Computed values

Within PBEsol, a neutral missing molybdenum atom (site 1 of 3) in Mo₂N₃ (Cm) (supercell of 30 atoms) is found to have a theoretical gap between the highest occupied and lowest unoccupied levels of 0.000 eV. Within HISS, Re substituting for Ti in tetragonal SrTiO3 (I4/mcm) (1 in 8) is found to have a theoretical gap between the highest occupied and lowest unoccupied levels of 2.222 eV, a cell spin magnetic moment of 3 μ_B and a maximum local spin moment of 1.665 μ_B. A selenium-on-ruthenium substitution in C54 Al₂Ru (1 out of 8) was studied in HSE06, where its theoretical gap between the highest occupied and lowest unoccupied levels equals 0.194 eV. Within PBEsol, an aluminum-on-zinc substitution in ZnCdO₂ (P-4m2) (1 out of 8) is found to have a theoretical gap between the highest occupied and lowest unoccupied levels of 0.000 eV. Within TM, an iron-on-gallium substitution in GaIn₃As₃Sb (P1) (1 out of 4) (remark: doubtful: the moment doesn't fit the electron count, so bands are partly filled on this k-mesh) is found to have a theoretical gap between the highest occupied and lowest unoccupied levels of 0.000 eV. Within WC, a bismuth-on-tin substitution in SnGeSeTe (Cc) (1 out of 8) is found to have a theoretical gap between the highest occupied and lowest unoccupied levels of 0.000 eV. An iron-on-copper substitution in kapellasite (H₆Cu₃ZnO₆Cl₂) (1 out of 6) was studied in HSE06, where its theoretical gap between the highest occupied and lowest unoccupied levels equals 1.534 eV, its cell spin magnetic moment equals 9 μ_B and its maximum local spin moment equals 3.678 μ_B. An iron-on-copper substitution in 3R β-CuCNS (R3m) (1 out of 8) was studied in AM05, where its theoretical gap between the highest occupied and lowest unoccupied levels equals 0.486 eV.